DFT results

An In atom (bonded to 6 O; 2.46 Å from the defect) at interstitial H (charge +1; as a hydroxyl; nearest metals Ga at 2.3 Å, In at 2.5 Å, Ga at 2.5 Å, Zn at 2.6 Å and Ga at 2.7 Å) in a-InGaZnO₄ obtained at a quenching rate of 270 K ps⁻¹ was studied in LAK on r2SCAN geometries (remark: such values missed their lab check, which had only other elements; a learned potential made the glass), where its ¹¹⁵In C_Q equals -71 MHz.